Ir<sub>2</sub>Mg<sub>6</sub>Rh (space group P-3m1, No. 164) by PBEsol → incompressibility 95 GPa